Task: estimate the PBEsol result for Ti4NbRu5(101) (#83) (11.2-Å-thick slab).
Answer: mean nearest-neighbour (NN) spacing 2.537 Å, film thickness (nucleus to nucleus) 10.31 Å and shortest interatomic contact 2.428 Å

Q: What does PBE give for the (10-10) surface of anti-CdI2-type Ti2O (P-3m1) (12.9 Å film)?
A: The mean nearest-neighbour (NN) spacing is 2.093 Å, the film thickness (nucleus to nucleus) is 11.59 Å and the shortest interatomic contact is 2.000 Å.

Task: estimate the PBE result for the (010) surface of Mg3Zn3SSe5 (Cm) (12.3 Å film).
Answer: mean nearest-neighbour (NN) spacing 2.453 Å, film thickness (nucleus to nucleus) 10.82 Å and shortest interatomic contact 2.340 Å

Q: What does PBE give for the (110) surface of MgZnSe2 (P4/mmm) (8.2 Å film)?
A: The mean nearest-neighbour (NN) spacing is 2.647 Å, the film thickness (nucleus to nucleus) is 5.702 Å and the shortest interatomic contact is 2.545 Å.